Calculated properties

cobalt (0001) surface with adsorbed O from an O2 exposure of 30 × 10⁻⁶ Torr·s at 400 K by kinetic Monte Carlo on r2SCAN (our DFT code) => θO 0.34 ML
silicon contacted by amorphous Ti0.50Si0.50 (sample 9) with B in place of Si at site 4 of plane 4 (4 neighboring Si atoms) by a tunnelling model on HSE06 + spin-orbit coupling => log10(ρc [Ω·cm²]) -8.94
In for Si in plane 2 (site 2, with 4 Si as neighbours) at a contact of amorphous Ti0.50Si0.50 on Si, sample 25 by a tunnelling model on r2SCAN (VASP, relaxed, spin orbit: False) => log10(ρc [Ω·cm²]) -8.91
In for Si in plane 3 (site 1, with 2 Ge and 2 Si as neighbours) at a contact of amorphous Ti0.50(Si,Ge)0.50 on Si0.5Ge0.5, wide sample 1 by a tunnelling model on r2SCAN (VASP, relaxed, force limit: 0.01, spin orbit: False) => log10(ρc [Ω·cm²]) -9.27
molybdenum (110) surface with adsorbed O from an O2 exposure of 1000 × 10⁻⁶ Torr·s at 250 K by kinetic Monte Carlo on BEEF-vdW (Quantum ESPRESSO) => θO 1 ML
carbon hopping along O-Si⁴⁺-O at the +6.5%-strained Si(110)/SiO2 interface (model A, around site 8, Si-O-Si bond angles of 129° and 153°) by PET-MAD (a learned potential) => energy after the jump minus energy before -0.891 eV, migration barrier 1.69 eV
Sn_Si at the a-Hf0.50Si0.50/Si contact (sample 3, plane 2, site 1, neighbours: 1 Hf, 4 Si) by r2SCAN (VASP, relaxed, spin orbit: False) => segregation energy ΔE_seg vs. bulk -0.072 eV, ΔΦBn 0.0369 eV, dopant-induced volume change 9.61 Å³
As_Si at the a-Ti0.50Si0.50/Si contact (plane 5, site 3, 4 Si neighbours, wide sample 2) by HSE06 + spin-orbit coupling => segregation energy ΔE_seg vs. bulk -0.223 eV, ΔΦBn -0.399 eV
Σ13(320) grain boundary in Cu with S in hole 1 and O for its roomy atom, in a 2-fold cell by DFT-r2SCAN => E_seg per defect -0.661 eV, volume expansion per unit boundary area 0.925 Å, specific resistance AR 0.6926 fΩ m²
O2 on the Pt(111) surface with 1/4 monolayer of preadsorbed oxygen by PET-MAD (a learned potential) => barrier to O2 dissociation 0.00 eV, adsorption energy of dissociatively adsorbed O2 -2.83 eV
SnH2 + H3C–SnH3 insertion reaction by OrbMol (a learned potential, on PBE0 structures) => insertion barrier height 40.75 kJ mol⁻¹, ΔEr -35.49 kJ mol⁻¹
Se impurity occupying Si site 13 in the amorphous Ti0.50Si0.50 contact film on Si (sample 8, neighbouring atoms: 6 Ti and 1 Si) by a tunnelling model on HSE06 + spin-orbit coupling => log10(ρc [Ω·cm²]) -8.95
Co Σ5(210) GB (2× cell) with Si_i (site 1) + S_Co (tight site) by PET-OMATPES (a learned potential) => E_seg per defect -1.15 eV, grain boundary energy 0.178 J/m^2, volume expansion per unit boundary area 0.973 Å
a Σ11(113) grain boundary in Cu with S in hole 1 by LDA (SIESTA, on a learned potential's structure, single-ζ) => specific resistance AR 1.058 fΩ m²
Si⁴⁺–O–Si⁴⁺ migration path of Pd in a-SiO2 (structure D, bridge no. 6, θ(Si–O–Si) = 116°) by PET-MAD (a learned potential) => formation energy with respect to the atom in crystalline silicon 1.82 eV, migration barrier 0.551 eV
S-segregated Σ5(310) GB of Mo (2-fold cell, interstitial position 1) by DFT-r2SCAN => E_seg per defect -2.85 eV, volume expansion per unit boundary area 0.561 Å, specific resistance AR 0.8959 fΩ m²
variant 2 of the Ru (11-24) GB by LDA (SIESTA, on a learned potential's structure, single-ζ) => specific resistance AR 0.6414 fΩ m²
P migration in the +1 charge state along Si³⁺–O–Si³⁺ at the Si(110)/SiO2 interface (model E, across site 21, Si–O–Si angle 139°) by HSE06 (CP2K, on a learned potential's structure) => formation energy (references: atom in bulk crystalline Si, host with the same charge) 3.81 eV, energy after the jump minus energy before -0.869 eV
Σ = 13 (134) boundary in iridium by DFT-r2SCAN => grain boundary energy 1.85 J/m^2, volume expansion per unit boundary area 0.339 Å, specific resistance AR 0.6383 fΩ m²
Ru grain boundary on (10-11) with interstitial hole 1 occupied by O by PET-MAD (a learned potential) => E_seg per defect -1.12 eV, volume expansion per unit boundary area 0.573 Å
amorphous Ti0.33(Si,Ge)0.67 contact to Si0.5Ge0.5 with Ge replaced by Al at film site 6 (neighbouring atoms 3 Ti, 1 Ge and 2 Si, sample 3) by a tunnelling model on r2SCAN (VASP, relaxed) => log10(ρc [Ω·cm²]) -8.96
Σ17(223) grain boundary in Cu with Si at interstitial sites 1 and 3 by PET-MAD (a learned potential) => E_seg per defect -0.0301 eV, grain boundary energy 0.676 J/m^2, volume expansion per unit boundary area 1.02 Å
S diffusion in a-SiO2 via the Si⁴⁺–O–Al path with Al replacing Si⁴⁺ (model B, across 1, ∠Si–O–Si = 114°, ε = -2.1%, q = -1) by DFT-HSE06 => formation energy (references: atom in bulk crystalline Si, host with the same charge) 0.734 eV, energy after the jump minus energy before -0.305 eV, migration barrier 0.738 eV
lead diffusion via Si³⁺ → O → Si⁴⁺ at a rough Si(001)–SiO2 interface (crossing 1, Si–O–Si bond angle of 115°) by PET-MAD (a learned potential) => formation energy with respect to the atom in crystalline silicon 1.88 eV, energy after the jump minus energy before 0.656 eV